DFT results

r2SCAN+rVV10 run on pristine am-Al2O3 surface, Zr atom (bonded to 4 Cl, and to 2 O of the surface) of intact adsorbed ZrCl4, coverage = 0.90/nm2 (remark: one small patch, and a learned potential made the glass; at best metastable, as a reacted form is lower) finished: shortest Zr–Cl bond length = 2.37 angstrom, longest Zr–Cl bond length = 2.60 angstrom, shortest adsorbate–surface Zr–O distance = 2.15 angstrom, max. Zr-O bond length (adsorbate-substrate) = 2.16 angstrom, height z (z = 0 at the top heavy atom of the adsorbate-free surface) = 1.5 angstrom